[r2SCAN] Pca2₁ HfO2 with Mg on 6.25% and Mo on 6.25% of the cation sites, 0 GPa, Hf28Mg2Mo2O64 quasirandom supercell, single configuration (remark: not checked against measurements): ε∞ (mean) = 4.89
[r²SCAN+rVV10] scandium-doped tetragonal ZrO2 (space group P42/nmc) with Sc on 12.5% of its cation sites and compensating vacancies on 3.12% of its O sites, in-plane lattice fixed to the polar phase's (001) plane at -2% biaxial strain, most stable orientation of this phase, one Zr28Sc4O62 special quasirandom structure (remark: not checked against measurements): ε∞ (mean) = 5.02
[HSE06] Y/V co-doped tetragonal Hf0.5Zr0.5O2 (P42/nmc) with 9.38% Y and 9.38% V on the cation sites, 0 GPa, Hf13Zr13Y3V3O64 quasirandom supercell, single configuration (remark: not checked against measurements; the tetragonal cell is distorted, and is tetragonal only on average): ε∞ (mean) = 4.61
[PBEsol] magnesium-doped tetragonal Hf0.25Zr0.75O2 (space group P42/nmc) with Mg on 3.12% of its cation sites and compensating vacancies on 1.56% of its O sites, 0 GPa, Zr24Hf7MgO63 quasirandom supercell, single configuration (remark: not checked against measurements): ε∞ (mean) = 5.41
[r²SCAN+rVV10] (Y, Mo) co-doped monoclinic HfO2 (P21/c) with 6.25% Y and 3.12% Mo on the cation sites, 0 GPa, Hf29Y2MoO64 quasirandom supercell, single configuration (remark: not checked against measurements): ε∞ (mean) = 4.69
[LDA] (Sc, V) co-doped monoclinic HfO2 (P21/c) with 3.12% Sc and 3.12% V on the cation sites, 0 GPa, Hf30ScVO64 quasirandom supercell, single configuration (remark: not checked against measurements): ε∞ (mean) = 5.18
[HSE06] tetragonal (P42/nmc) Hf0.25Zr0.75O2 with Sc on 12.5% of the cation sites and compensating vacancies on 3.12% of the O sites, stress-free, one quasi-random Zr21Hf7Sc4O62 cell (remark: not checked against measurements): ε∞ (mean) = 4.59
[HSE06] tetragonal (P42/nmc) Hf0.5Zr0.5O2 with Sc on 3.12% of the cation sites and H on 1.56% of the anion sites, stress-free, one quasi-random Zr16Hf15ScO63H cell (remark: not checked against measurements): ε∞ (mean) = 4.61
[r2SCAN] tetragonal (P42/nmc) ZrO2 with Y on 6.25% of the cation sites and Cl on 3.12% of the anion sites, stress-free, one quasi-random Zr30Y2O62Cl2 cell (remark: not checked against measurements; the tetragonal cell is distorted, and is tetragonal only on average): ε∞ (mean) = 4.98
[LDA] Pca2₁ ZrO2 with Mg on 6.25% and Ta on 12.5% of the cation sites, 0 GPa, Zr26Ta4Mg2O64 quasirandom supercell, single configuration (remark: not checked against measurements): ε∞ (mean) = 5.50
[PBEsol] tetragonal (P42/nmc) HfO2 with Ba on 6.25% of the cation sites and compensating vacancies on 3.12% of the O sites, clamped to the polar phase's (001) plane at -2% biaxial strain, in its own lowest orientation, one quasi-random Hf30Ba2O62 cell (remark: not checked against measurements; the tetragonal cell is distorted, and is tetragonal only on average): ε∞ (mean) = 5.08
[LDA] Pca2₁ Hf0.5Zr0.5O2 with Sr on 6.25% and W on 6.25% of the cation sites, 0 GPa, Hf14Zr14Sr2W2O64 quasirandom supercell, single configuration (remark: not checked against measurements): ε∞ (mean) = 5.43